Simulation summary

monoclinic HfO2 (P21/c), Sn on Hf's site next to a vacancy of O, charge -2, on the O site with 3 Hf at 2.04 to 2.14 Å, atom: Sn with 4 O at 2.16 to 2.60 Å, part of the defect
functional: DFT-r2SCAN
remark: the vacancy's electrons may be shared out unevenly
ground-state q_Bader(Sn): 0.79 e